Computed values

We ran PBEsol on Cu2FeAlO4 (P-3m1) (+1% biaxial strain in the (10-10) plane) and found that its magnetization M is 0.12 μB/atom.
We ran PET-OMAD-S (machine-learned potential) on the barium rhodium sulfide BaRh<sub>2</sub>S<sub>6</sub> (P-31m, no. 162) and found that its cell volume per atom is 20.6 Å³ per atom.
We ran r2SCAN on ZrNbTi2V2Ru2 (P-4m2) and found that its average DOS within approximately ±0.4 eV of the Fermi level is 0.766 states/eV per atom and its largest single-site spin moment (m<sub>max</sub>) is 2.000 μ_B.
We ran PBEsol on intermetallic CoNiIn<sub>2</sub> (P3m1, no. 156) (constrained to the AgNiIn<sub>2</sub> lattice) and found that its avg. NN distance r<sub>NN</sub> is 2.559 Å and its mean distance between the cobalt site and the 12 closest atoms is 2.855 Å.
We ran r2SCAN+rVV10 on C<sub>10</sub>H<sub>14</sub>O<sub>4</sub>Ni (P-1, no. 2) (remark: doubtful) and found that its harmonic average of the effective mass of holes over crystal directions is 2.591 m_e.
When the tin copper oxide SnCu<sub>3</sub>O<sub>4</sub> (Pmm2, no. 25) is calculated with BEEF-vdW (remark: doubtful: it includes the strain energy of another functional's geometry), the ΔE vs. I-42m order is 11.76 meV/atom.
When C18H14O2S2 (P-1) is calculated with HSE06+D3(BJ), the theoretical E<sub>gap</sub> is 1.35 eV.
We ran PBEsol on PdAg2Cu3Sn6 (P3m1) (+2% uniaxial strain along [0001]) and found that its cell volume per atom is 20.1 Å³ per atom.